First-principles data

We ran r²SCAN on Ca2Rh5AlB2 (P4/mbm, No. 127) and found that its formation energy from the elements is -0.7 eV per atom.

We ran r²SCAN on Mg6Ag5Sn (Immm, No. 71) and found that its formation energy from the elements is -0.2 eV per atom.

When K3In2Sb3 (Cmcm, No. 63) is calculated with r²SCAN+rVV10, the formation energy from the elements is -0.5 eV per atom.

We ran r²SCAN on Zn4In2Ga5 (C2/m, No. 12) and found that its formation energy from the elements is 0.1 eV per atom.

When V6MoFe (Cmmm) is calculated with r²SCAN, the formation energy from the elements is -0.1 eV per atom.

We ran r²SCAN on VNi6Cu (P-6m2, No. 187) and found that its formation energy from the elements is 0.0 eV per atom.

When Rb2AgGaF6 (Fm-3m) is calculated with r²SCAN, the formation energy from the elements is -2.7 eV per atom.

We ran r²SCAN on Rb2NaCeF8 (I-4m2, No. 119) and found that its formation energy from the elements is -3.1 eV per atom.

When C3H4F3NO (P21/c, No. 14) is calculated with r²SCAN+rVV10, the formation energy from the elements is -0.9 eV per atom.

We ran r²SCAN+rVV10 on LaMg3As3 (R-3) and found that its formation energy from the elements is -1.1 eV per atom.

When K3Mg2SnCl9 (P-3m1, No. 164) is calculated with r²SCAN+rVV10, the formation energy from the elements is -2.0 eV per atom.

When CrVF5 (C2/c, No. 15) is calculated with r²SCAN+U, the formation energy from the elements is -3.0 eV per atom.